gaseous Ir(MeCp)(CO)2⁻ (doublet, anion of: dicarbonyl(methylcyclopentadienyl)iridium) was studied in ωB97X-D3(BJ), where its Hirshfeld charge on the Ir atom equals 0.00 e, its Hirshfeld charge on the methylcyclopentadienyl ligand equals -0.45 e, its least positive Hirshfeld charge on one carbonyl ligand equals -0.29 e, its most positive Hirshfeld charge on one carbonyl ligand equals -0.27 e, its Hirshfeld spin population on the Ir atom equals 0.32 and its Hirshfeld spin population on the methylcyclopentadienyl ligand equals 0.24. (1-ethyl-1,4-cyclohexadiene)(ethylbenzene)ruthenium adsorbed on hydroxylated monoclinic ZrO2 (-111) surface with a bridging OH density of 4.5 nm⁻² (1.33 nm² of surface per supercell) was studied in ωB97M-V//r2SCAN+rVV10 (remark: not checked against measurements), where its molecular adsorption energy (negative if bound) equals -1.24 eV.